The band of the rock of CH3 bonded to C (the higher in wavenumber of 2 such; 3 modes per cell) at the reacting site after the step O-H* + Hf(MeCp)2Me(OMe) → O-Hf(MeCp)2(OMe)* + CH4 on α-Al2O3(0001) (hydroxylated, bridging OH: 15.3 nm⁻²) (cell area 1.4 nm²) was studied in rev-vdW-DF2 (remark: not checked against measurements; the product may have lower forms), where its IR intensity per cell with the field normal to the surface equals 12 km/mol.
The band of the Si-H stretch of SiH bonded to three Si (4 modes per cell) on (2×1)-reconstructed Si(100) surface with each dimer capped by one OH and one H and all OH on the same side of the row (cell area 1.2 nm²) was studied in r²SCAN+rVV10 (remark: not checked against measurements; this method's intensities are noisy on Si and Ge, and weak ones by twofold or more), where its IR intensity per cell with the field normal to the surface equals 80 km/mol.
Within rev-vdW-DF2, the band of the symmetric N-C stretch of CH3 bonded to N (mixed with the rock of CH3 bonded to N; 2 modes per cell) at the reacting site after the step O-H* + HfCp(NMe2)3 → O-Hf(C5H5)(NMe2)2* + HNMe2 on OH-terminated α-cristobalite SiO2(101) with 4.9 single Si-OH groups per nm² (cell area 1.6 nm²) (remark: not checked against measurements; the product may have lower forms) is found to have an IR intensity per cell with the field normal to the surface of 27 km/mol.
Within rev-vdW-DF2, the band of the O-H stretch of OH bonded to Hf (one mode per cell) at the reacting site after the step Mo(CO)6 → Mo(CO)5* + CO on hydroxylated monoclinic HfO2(-111), with 2.3 terminal OH and 2.3 bridging OH per nm² (1.3 nm² cell) (remark: not checked against measurements; the product may have lower forms) is found to have an IR intensity per cell with the field normal to the surface of 8.0 km/mol.
Within DFT (PBEsol), the band of the rock of CH3 bonded to N (mixed with the N-C stretch of CH2 bonded to C and N; the higher in wavenumber of 2 such; 3 modes per cell) at the reacting site after the step Ge-H* + Hf(NEtMe)4 → Ge-Hf(NEtMe)3* + HNEtMe on H-passivated Ge(100)-2×1 surface made up of H–Ge–Ge–H dimers (cell area 1.3 nm²) (remark: not checked against measurements; the product may have lower forms) is found to have an IR intensity per cell with the field normal to the surface of 30 km/mol.
Within r²SCAN+rVV10, the band of the C-H stretch of CH3 bonded to Ru and Si (the highest in wavenumber of 3 such; 2 modes per cell) at the reacting site before the step Cl* + SiMe3* → SiMe3Cl (earlier: SiMe3Cl dissociates at its bond to Cl) on bare Ru(0001) (1.0 nm² cell) (remark: not checked against measurements) is found to have an IR intensity per cell with the field normal to the surface of 3.5 km/mol.
The band of the bend of GeH bonded to two Ge and Si (2 modes per cell) at the reacting site before the step Si-H* + Hf(NMe2)4 → Si-Hf(NMe2)3* + HNMe2 on (2×1)-reconstructed Si0.5Ge0.5(100) surface with each dimer atom capped by a single H (cell area 1.2 nm²) was studied in DFT (PBEsol) (remark: not checked against measurements; one random arrangement of the alloy), where its IR intensity per cell with the field normal to the surface equals 0.2 km/mol.
Within rev-vdW-DF2, the band of the N-H stretch of NH bonded to two Si (one mode per cell) at the reacting site before the step N-HfCl3* + NH3 → N-HfCl2(NH2)* + HCl (earlier: HfCl4 binds at N-H and loses Cl as HCl) on NH2/NH-terminated β-Si3N4(0001) (6.0 NH2 nm⁻², 6.0 NH nm⁻²) (cell area 1.5 nm²) (remark: not checked against measurements) is found to have an IR intensity per cell with the field normal to the surface of 13 km/mol.